formula, method, remark, "substitution energy (Zr taken from solid Zr, Ni returned to ferromagnetic solid Ni) [eV]", "segregation energy (from the like site 5.2 Å deep, negative if this site is favored) [eV]"
Ni(100) (FM state) with Zr on one Ni site 3.4 Å deep, BEEF-vdW on rescaled rev-vdW-DF2 geometries, the same calculation in rev-vdW-DF2 missed its lab check on pure metals, -0.93, 0.00